Computed values

| Compound | Space group | Case | Theory | Remark | Result |
|---|---|---|---|---|---|
| ScNi₃Ga₂(101̄0) slab | P6₃/mmc, hexagonal | slab thickness = 10.5 Å | DFT-HSE06 | doubtful: it includes the strain energy of another functional's geometry | E_surf 2.02 J m-2 |
| Y₂RhZn₆(112̄0) slab | P3̄m1, trigonal | slab thickness = 5.6 Å | DFT-PBEsol | - | E_surf 1.39 J m-2 |
| Ru3Pt2Ni | Cm | - | SevenNet-l3i5 (machine-learned potential) | - | K0 252 GPa |
| CrBr₂ | P4₂/mnm, tetragonal | - | TM | - | calculated electronic band gap 0.69 eV |
| AuCu₂GaTe₄ | I4̄2m, tetragonal | - | DFT-r2SCAN | - | unit cell dimension a 6.054 Å; unit cell dimension c 11.91 Å |
| Na₂CN₂(010) slab | C2/m, monoclinic | slab thickness = 14.8 Å | DFT-HSE06 | - | electron affinity (EA) 1.15 eV |
| YIr₄Ge₆ | I4̄2m, tetragonal | - | DFT-HSE06 | - | N(E) within ~0.4 eV of EF 0.210 states/eV per atom |
| ZrS₃ | P2₁/m, monoclinic | substitutional Sn impurity at the Zr site, on 1 of 8 sublattice sites | PET-OMat-S (machine-learned potential) | doubtful: it includes the strain energy of another functional's geometry | substitution energy E_sub 4.75 eV |
| AlB2PAs2 | Imm2 | neutral P-on-As antisite, 30-atom cell, from the pure elements | DFT-PBEsol | - | energy of formation -0.48 eV |
| CoAg3Cu2 | P3m1 | (11-20) surface, 4.1 Å film | PBEsol+DMFT | - | highest long-lived on-site d-electron moment in the paramagnetic (PM) phase 1.804 μB; largest instantaneous d-shell magnetic moment 1.931 μB; mass enhancement factor 3.892 |
| Ti₂Ag | I4/mmm, tetragonal | substitutional Cu impurity at the Ti site, on 1 of 18 sublattice sites | DFT-r2SCAN | - | N(E) within ~0.4 eV of EF 0.726 states/eV per atom |
| SrIr2SnSb | P4/nmm | - | DFT-PBEsol | - | N(E) within ~0.2 eV of EF 0.568 states/eV per atom |
| Ba₂GaAl₄Si₃ | P4̄m2, tetragonal | neutral vacancy on the Al sublattice (site 3 of 3), 40-atom supercell, elemental reference states | r2SCAN+SOC | doubtful: it includes the strain energy of another functional's geometry | energy of formation 0.62 eV |
| ScHf₃Al₈ | P3m1, trigonal | substitutional Pb impurity at the Al site (site 3 of 4), on 1 of 24 sublattice sites | MACE-MPA-0 (machine-learned potential) | - | substitution energy E_sub 1.99 eV |
| TlGeSbBr₆ | P312, trigonal | - | r2SCAN+SOC | doubtful | effective mass of electrons 0.60 m_e |
| GaAlNAs | Pmn21 | - | PBEsol+D3(BJ) | doubtful: it includes the strain energy of another functional's geometry | enthalpy of formation -0.59 eV atom⁻¹ |
| LaYCu₂O₂Te₂ | P4mm, tetragonal | neutral vacancy on the La sublattice, 32-atom supercell, elemental reference states | DFT-r2SCAN | doubtful | energy of formation 7.05 eV |
| Tl₂HgGeTe₄(100) slab | I4̄2m, tetragonal | slab thickness = 8.3 Å | HISS | - | calculated electronic band gap 1.76 eV |
| Ga₄Al₄AsPSb₆ | Cm, monoclinic | - | PET-OMAD-S (machine-learned potential) | - | average volume per atom 27.0 Å³/atom |
| Zn₃STe₂ | Imm2, orthorhombic | - | r2SCAN+SOC | doubtful: it includes the strain energy of another functional's geometry | enthalpy of formation -0.66 eV atom⁻¹ |
| Mg2YPd4Sn | R-3m | neutral Mg vacancy, 32-atom cell | DFT-r2SCAN | - | mean outward NN displacement Δr around the defect -0.007 Å; greatest distance moved by any host atom 0.357 Å |
| Ti5Mo3N4 | Pmm2 | Bi substituting for Mo (site 1 of 3), 1 in 6 | DFT-PBEsol | - | substitution energy E_sub 3.64 eV |
| fluorite-type AuIn₂ | - | - | DFT-HSE06 | - | N(E) within ~0.4 eV of EF 0.278 states/eV per atom |
| Hf2W2C3Si | P63/mmc | P substituting for C (next to 6 W), 16.7% P | DFT-r2SCAN | - | N(E) within ~0.4 eV of EF 0.362 states/eV per atom |
| Y3PtGa3Sn2 | P-62m | (10-10) surface, 6.3 Å film | DFT-r2SCAN | doubtful | work function φ 3.49 eV |
| CaGaAlS₄ | C2/c, monoclinic | substitutional Co impurity at the Ga site, on 1 of 6 sublattice sites | DFT-HSE06 | - | calculated E_LUMO − E_HOMO 1.021 eV; M_tot per cell 4 μB; largest on-site spin moment 2.627 μB |
| LaVO₄(100) slab | P4/nbm, tetragonal | slab thickness = 8.6 Å | DFT (LDA) | - | electron affinity (EA) 4.35 eV |
| TiWN₂ | P3m1, trigonal | - | r2SCAN+D3(BJ) | - | calculated electronic band gap 0.00 eV |
| Mo₂S₃Te | P3̄m1, trigonal | - | GW (G0W0 from r2SCAN) | - | calculated max. energy gap near EF 0.517 eV; calculated E_LUMO − E_HOMO 0.517 eV |
| Zr₂Zn₃ | Fdd2, orthorhombic | - | r2SCAN+SOC | doubtful: it includes the strain energy of another functional's geometry | enthalpy of formation -0.29 eV atom⁻¹ |
| ZrNbMoIr | F-43m | neutral Zr-on-Ir antisite, 32-atom cell, from the pure elements | DFT-r2SCAN | - | energy of formation 2.54 eV |
| In₂PbF₄ | - | neutral vacancy on the Pb sublattice in a sheet, 28 atoms/cell | DFT-HSE06 | - | calculated max. energy gap near EF 1.921 eV; calculated E_LUMO − E_HOMO 0.349 eV; M_tot per cell 0.000 μB; largest on-site spin moment 0.192 μB |